Calculated properties

* SnSiC2 (P-4m2): vdW-DF-cx bulk modulus 161 GPa
* Ti3MoSi4 (Pmmm), Nb at the Mo position, ε_biaxial = -1.5%, strain plane (010) in the ordered-cell basis, doping level 1/4: RPBE N(E) within ~0.4 eV of E_F 0.595 states/eV per atom
* LuYIr6B2C2 (P-6m2): PBE N(E) within ~0.4 eV of E_F 0.380 states/eV per atom
* AgCuAl (C2/m): PBEsol a-axis length 13.73 Å, length of lattice vector b 2.897 Å, c-axis lattice parameter 4.554 Å, crystal density 7.592 g/cc, mean nearest-neighbour (NN) spacing 2.584 Å, cell angle beta (conventional cell) 106.6 °
* TiRuNiAl (110) (P4mm), 10.7 Å thick film: PBE E_vac − E_F 4.61 eV
* WSeTe (Pm): optB88-vdW theoretical largest spacing between adjacent energy levels near the Fermi level 0.819 eV, theoretical E_LUMO − E_HOMO 0.819 eV
* MnVN2 (11-20) (R-3m), 7.2 Å thick film: revPBE N(E) within ~0.2 eV of E_F 0.645 states/eV per atom, near-E_F spin polarization -0.77 %, maximum local spin moment 3.741 μB
* Pt2Mo-type VNi2 (001) (Immm), 3.8 Å thick film: PBE (remark: doubtful: it includes the strain energy of another functional's geometry) surface energy γ 2.95 J m-2
* ScPO4 (100) (I-4), 14.3 Å thick film: PBE0 theoretical min. direct gap 5.130 eV
* B1 MgSe (001), 16.3 Å thick film: PBE (remark: doubtful: it includes the strain energy of another functional's geometry) surface energy γ 0.30 J m-2
* Nb2W2Mo (C2/m): PBE shortest interatomic distance 2.761 Å
* TiSi (100) (Cmmm), 5.4 Å thick film: PBEsol N(E) within ~0.2 eV of E_F 0.886 states/eV per atom